Computed values

| Crystal | Symmetry | Case | Functional | Remark | Result |
|---|---|---|---|---|---|
| iron aluminum silicide Fe₅Al₄Si | P4/mmm, #123 | (101) slab, 8.3 Å thick film | GGA-PBEsol | doubtful | specific surface energy 2.6 J/m² |
| Ta-Rh-Cu-Ni compound TaRhCu₂Ni₂ | Imm2, #44 | - | rMS-RPBEl | - | N(E) within ~0.4 eV of E_F 0.731 states/eV per atom; E_mix (ref. TaRhNi₄ and TaRhCu₄, both F4̄3m) 16.12 meV atom⁻¹ |
| ordered Ga₀.₅Al₀.₅P₀.₂₅Sb₀.₅As₀.₂₅ | Pmm2, #25 | - | HSEsol | - | calculated band-gap energy 0.8 eV |
| Ti-W-Al compound Ti₂WAl | P4/mmm, #123 | nickel-on-aluminum substitution (Ni_{Al}), substitution level 1/8 | HSE | - | substitutional energy 1.1 eV |